W2ZnSe4 in Fd-3m
functional: TPSS
remark: doubtful: it includes the strain energy of another functional's geometry
formation enthalpy: 0.04 eV/atom